| Crystal | System | Functional | Remark | Ru 3d5/2 BE (vs. E<sub>F</sub>, one-point calibration to experiment) [eV] | Ru 3d5/2 chemical shift referenced to the substrate's own Ru 3d5/2 line [eV] |
|---|---|---|---|---|---|
| (2×2)-O/Ru(0001) (0.25 ML, hcp hollow) | surface Ru atom (bonded to O and 9 Ru, and to 2 C of the adsorbate; 1.0 Å below the adsorbate-free surface's top heavy atom) beside intact adsorbed benzaldehyde, coverage 0.99 per nm² | RPBE ΔSCF on r²SCAN+rVV10 geometries | its lab check passed, but had no case like this; a bond of the surface opens | 280.01 | 0.02 |